DFT results

Formula & Symmetry & Method & Mean distance between the gallium site and the 3 closest atoms [Å] \\
\hline
SrZnGa2O5 & C2, #5 & r2SCAN & 1.847 \\
GaClBrI & P21/m, #11 & HSE06+D3 & 2.276 \\